Computed values

Ca₂IrCuN (P4/mmm) by DFT (r2SCAN) → volume-normalised absorption cross-section of a small spherical particle in water over 400–700 nm 23 μm²/μm³, volume-normalised absorption cross-section of a small spherical particle in water over 700–1350 nm 6.2 μm²/μm³
(NH₄)₂TiP₄O₁₃ (P1̄) by r²SCAN+rVV10 → CBM effective mass 27.00 m_0
K₂Cr₂USe₆ (C2/m) by r²SCAN+rVV10 → magnetisation μ0M 0.32 T
YSnTe₃ (C2/m) by r²SCAN+rVV10 → single-crystal elastic constant C11 51.9 GPa, single-crystal elastic constant C12 26.2 GPa, single-crystal elastic constant C13 28.8 GPa, single-crystal elastic constant C22 48.8 GPa, single-crystal elastic constant C23 25.6 GPa, single-crystal elastic constant C33 80.4 GPa
Mn2Pd3Pt2 (C2/m) by r²SCAN+SOC → magnetic anisotropy constant K 5.02 MJ/m³, magnetic anisotropy energy (MAE) 1.6 meV per magnetic atom
HgIn₂PaI₆ (R3) by r²SCAN+rVV10 → nearest-neighbour bond length d(Pa–I) 3.02 Å, nearest-neighbour bond length d(Hg–In) 3.34 Å, nearest-neighbour bond length d(In–I) 3.36 Å
LaCuSnS₃ (P2₁/m) by DFT (r2SCAN) → electron effective mass me* along the b direction 0.47 m_0, electron mass parallel to the a-axis 0.77 m_0, electron effective mass perpendicular to the ab plane 3.2 m_0
Ba₂InZrO₆ (P4/mmm) by DFT (r2SCAN) → nearest-neighbour bond length d(Zr–O) 2.07 Å, nearest-neighbour bond length d(In–O) 2.11 Å, nearest-neighbour bond length d(Ba–O) 2.94 Å